First-principles data

Within r2SCAN+D3(BJ), ordered SiTe0.5S1.5 (space group Cm) is found to have a me* of 0.80 mₑ.
Within TASK, NaLiMgS2 (space group I-4m2) is found to have a harmonic mean of the directional hole effective masses of 1.016 mₑ.
Cs3Ag2Cl2Br3 (space group I4/mmm) was studied in DFT (LDA), where its average volume per atom equals 33.3 A^3/atom.
Au2MgSiS4 (space group Pmn21) was studied in DFT-PBEsol (remark: doubtful), where its harmonic mean of the directional hole effective masses equals 0.736 mₑ.